With scalar-relativistic ωB97M-V, we obtain for an isolated pair of neutral Ni and Re atoms (lowest electronic state found, relative to the separate atoms) (remark: not checked against measurements) a two-body interaction energy at 0.35 Å separation of 7470.9 eV, a two-body interaction energy at 0.4 Å separation of 5033.1 eV, a two-body interaction energy at 0.45 Å separation of 3511.5 eV, a two-body interaction energy at 0.5 Å separation of 2517.3 eV, a two-body interaction energy at 0.6 Å separation of 1344.8 eV and a two-body interaction energy at 0.7 Å separation of 726.3 eV. Calculations on the xenon–rhenium neutral-atom pair in isolation (lowest-energy state found, with respect to the isolated atoms) with scalar-relativistic LDA (remark: not checked against measurements; lacks spin-orbit coupling, which matters here) yield a two-body interaction energy at 3.25 Å separation of -0.057 eV, a two-body interaction energy at 3.5 Å separation of -0.090 eV and a two-body interaction energy at 3.75 Å separation of -0.093 eV. Calculations on the titanium–arsenic neutral-atom pair in isolation (lowest-energy state found, with respect to the isolated atoms) with scalar-relativistic r2SCAN (remark: not checked against measurements; r2SCAN's free Ti atom has a configuration that isn't the lowest in CCSD(T)) yield a two-body interaction energy at 1.5 Å separation of 10.21 eV, a two-body interaction energy at 1.6 Å separation of 5.635 eV, a two-body interaction energy at 1.8 Å separation of 0.163 eV and a two-body interaction energy at 2 Å separation of -1.971 eV. With scalar-relativistic Hartree-Fock, we obtain for an isolated pair of neutral Cr and Cu atoms (lowest electronic state found, relative to the separate atoms) (remark: not checked against measurements) a two-body interaction energy at 1.2 Å separation of 33.97 eV, a two-body interaction energy at 1.3 Å separation of 22.64 eV, a two-body interaction energy at 1.4 Å separation of 15.55 eV, a two-body interaction energy at 1.5 Å separation of 10.80 eV, a two-body interaction energy at 1.6 Å separation of 7.346 eV and a two-body interaction energy at 1.8 Å separation of 3.402 eV.